{"compound": "p(2×2) asymmetric-dimer reconstruction of clean Si(100)", "system": "surface Si atom (bonded to 3 Si, and to Cl of the adsorbate; 0.3 Å below the adsorbate-free surface's top heavy atom; one of 2 alike) beside reacted PCl3 (split into P (on Si) and 3 × Cl (on Si)), coverage 0.85 per nm²", "method": "r²SCAN on r²SCAN+rVV10 geometries", "remark": "other products may be lower", "Si Bader charge (ground state) [e]": 0.73, "final-state partial charge on Si from Bader analysis, including the charge of the core hole [e]": -0.48, "highest minus lowest initial-state Si 2p3/2 core-level shift (CLS) among like atoms [eV]": 0.18}
{"compound": "monoclinic ZrO2", "space_group": "P21/c", "system": "Si on Zr's site next to interstitial O, charge -2, on the O site with 3 Zr at 2.05 to 2.16 Å, atom: Si with 4 O at 1.63 to 1.68 Å, part of the defect", "method": "r2SCAN", "net Bader charge on Si in the ground state [e]": 3.16}
{"compound": "4H-silicon carbide", "system": "copper in an interstitial position, 4H polytype, charge +1, atom: Si with 4 C at 1.85 to 1.99 Å and 1 Cu at 2.30 Å, 2.3 Å from the defect", "method": "r2SCAN", "net Bader charge on Si in the ground state [e]": 2.73, "change in Si Bader charge relative to the perfect crystal [e]": -0.04}
{"compound": "bare CoSi2(111), ending in a Si-Co-Si trilayer", "system": "surface Si atom (bonded to 3 Co and 2 Si, and to Cl of the adsorbate; level with the adsorbate-free surface's top heavy atom) beside reacted InCl3 (split into Cl2In (on Co and Si) and Cl (on Co and Si)), coverage 0.91 per nm²", "method": "r²SCAN on r²SCAN+rVV10 geometries", "remark": "other products may be lower", "Si Bader charge (ground state) [e]": 0.90, "final-state partial charge on Si from Bader analysis, including the charge of the core hole [e]": -0.03}
{"compound": "α-cristobalite SiO2(101) with 4.9 single silanols per nm²", "system": "Si atom (in C3H7O2Si; bonded to O and 2 C, and to O of the surface) of the adsorbed product of the step O-SiMe2(NMe2)* + HCOOH → O-SiMe2(O2CH)* + HNMe2 (earlier: SiMe2(NMe2)2 binds at O-H and loses NMe2 as HNMe2), coverage 0.61 per nm²", "method": "r²SCAN on r²SCAN+rVV10 geometries", "remark": "the product may have lower forms", "Si Bader charge (ground state) [e]": 3.00, "final-state partial charge on Si from Bader analysis, including the charge of the core hole [e]": 2.55, "ΔN_Bader of the adsorbate (core-hole state minus ground state, overestimates charge transfer)": 0.20}
{"compound": "bare NiSi (010) substrate (Pnma axes, b < a, c)", "system": "surface Si atom (bonded to 4 Ni and Si, and to C of the adsorbate; 0.2 Å above the adsorbate-free surface's top heavy atom) beside reacted ZnMe2 (split into CH3Zn (on Ni and Si) and CH3 (on Si)), coverage 0.89 per nm²", "method": "r²SCAN on r²SCAN+rVV10 geometries", "remark": "the thin slab distorts; the surface is metastable, as it has a lower form; other products may be lower", "Si Bader charge (ground state) [e]": 0.94, "final-state partial charge on Si from Bader analysis, including the charge of the core hole [e]": 0.03}
{"compound": "(0001) surface of β-Si3N4 with NH2 and NH coverages of 6.0 and 6.0 nm⁻²", "system": "Si atom (in H7HfIN3Si; bonded to 2 H, N and I) of the adsorbed product of the step Hf-N-H* + SiH2I2 → Hf-N-SiH2I* + HI (earlier: HfCl4 binds at N-H and loses Cl as HCl, then NH3 replaces the grafted group's Cl with NH2, releasing HCl (three times)), coverage 0.67 per nm²", "method": "r²SCAN on r²SCAN+rVV10 geometries", "remark": "the product may have lower forms", "Si Bader charge (ground state) [e]": 2.62, "final-state partial charge on Si from Bader analysis, including the charge of the core hole [e]": 1.84, "ΔN_Bader of the adsorbate (core-hole state minus ground state, overestimates charge transfer)": 0.15}
{"compound": "clean (111) surface of iridium", "system": "Si atom (in C2H6NSi; bonded to N, and to 3 Ir of the surface) of reacted SiH3(NMe2) (split into C2H6NSi (on Ir) and 3 × H (on Ir)), coverage 0.98 per nm²", "method": "r²SCAN on r²SCAN+rVV10 geometries", "remark": "other products may be lower", "Si Bader charge (ground state) [e]": 2.19, "final-state partial charge on Si from Bader analysis, including the charge of the core hole [e]": 1.08, "ΔN_Bader of the adsorbate (core-hole state minus ground state, overestimates charge transfer)": 1.95}
{"compound": "hydroxylated monoclinic HfO2(-111), with 2.3 terminal OH and 2.3 bridging OH per nm²", "system": "Si atom (in C3H7Cl2Si; bonded to C and 2 Cl, and to 2 O of the surface) of the adsorbed product of the step O-H* + Si(nPr)Cl3 → O-Si(nPr)Cl2* + HCl, coverage 0.76 per nm²", "method": "r²SCAN on r²SCAN+rVV10 geometries", "remark": "the product may have lower forms", "Si Bader charge (ground state) [e]": 2.92, "final-state partial charge on Si from Bader analysis, including the charge of the core hole [e]": 2.36, "ΔN_Bader of the adsorbate (core-hole state minus ground state, overestimates charge transfer)": 0.47}
{"compound": "Si0.5Ge0.5(100)-(2×1), with one H on each dimer atom", "system": "Si atom (in Cl2Si; bonded to 2 Cl, and to Si and Ge of the surface) of reacted SiCl2 (inserted into a surface Ge-Si bond), coverage 0.82 per nm²", "method": "r²SCAN on r²SCAN+rVV10 geometries", "remark": "one random arrangement of the alloy; other products may be lower", "Si Bader charge (ground state) [e]": 1.36, "final-state partial charge on Si from Bader analysis, including the charge of the core hole [e]": 0.57, "ΔN_Bader of the adsorbate (core-hole state minus ground state, overestimates charge transfer)": 1.16}
{"compound": "GaN(10-10) (clean surface)", "system": "Si atom (in C2H6ClSi; bonded to 2 C and Cl, and to N of the surface) of reacted SiMe3Cl (split into C2H6ClSi (on Ga and N) and CH3 (on Ga)), coverage 1.01 per nm²", "method": "r²SCAN on r²SCAN+rVV10 geometries", "remark": "other products may be lower", "Si Bader charge (ground state) [e]": 2.82, "final-state partial charge on Si from Bader analysis, including the charge of the core hole [e]": 2.08, "ΔN_Bader of the adsorbate (core-hole state minus ground state, overestimates charge transfer)": 0.43}
{"compound": "F-terminated amorphous Al2O3 (7.2 F nm⁻²)", "system": "Si atom (bonded to 3 H and N; one of 3 alike) of intact adsorbed trisilylamine, coverage 0.90 per nm²", "method": "r²SCAN on r²SCAN+rVV10 geometries", "remark": "one small patch, and a learned potential made the glass; the surface is metastable, as it has a lower form", "Si Bader charge (ground state) [e]": 2.72, "final-state partial charge on Si from Bader analysis, including the charge of the core hole [e]": 1.96, "ΔN_Bader of the adsorbate (core-hole state minus ground state, overestimates charge transfer)": 0.10, "highest minus lowest initial-state Si 2p3/2 core-level shift (CLS) among like atoms [eV]": 0.19}
{"compound": "clean (0001) surface of ruthenium", "system": "Si atom (in C2H6NSi; bonded to N, and to 3 Ru of the surface) of reacted SiH3(NMe2) (split into C2H6NSi (on Ru) and 3 × H (on Ru)), coverage 0.99 per nm²", "method": "r²SCAN on r²SCAN+rVV10 geometries", "remark": "other products may be lower", "Si Bader charge (ground state) [e]": 1.61, "final-state partial charge on Si from Bader analysis, including the charge of the core hole [e]": 0.77, "ΔN_Bader of the adsorbate (core-hole state minus ground state, overestimates charge transfer)": 1.68}
{"compound": "Mo(110)/a-SiO2/Mo(110) stack with 1.8 extra O atoms per nm²", "system": "Si atom (bonded to 3 O at 1.66 to 1.67 Å and 1 Mo at 2.62 Å; 2.1 Å into the amorphous SiO2 from the electrode's outer plane) in a stack", "method": "r2SCAN", "remark": "one small model of the interface; the stack has a lower, rebuilt form", "Si Bader charge (ground state) [e]": 2.21, "electron gain Δn at the core-hole site (bands within ~1 eV of E_F)": 0.03}
{"compound": "RuAl(110) (clean surface)", "system": "Si atom (bonded to 3 H and N) of intact adsorbed SiH3(NiPr2), coverage 1.00 per nm²", "method": "r²SCAN on r²SCAN+rVV10 geometries", "remark": "at best metastable, as a reacted form is lower; the hole is probably overscreened in this small cell; a charge-transfer final state, so the main line may lie higher", "final-state partial charge on Si from Bader analysis, including the charge of the core hole [e]": 2.03, "ΔN_Bader of the adsorbate (core-hole state minus ground state, overestimates charge transfer)": 0.41}